First-principles data

With HSE06, we obtain for Na2CaSnSTe3 (Cm, #8) a calculated E_gap of 1.9 eV. Calculations on Ca2MnO3 (Immm, #71) with LDA yield a calculated E_gap of 0.0 eV. Calculations on Co2Sn3 (P-3m1) (on the lattice of Co2In3) with AM05 yield a calculated E_gap of 0.0 eV. With HISS, we obtain for ordered Mg0.5Cd0.25Zn0.25S (Cm, #8) a calculated E_gap of 3.9 eV.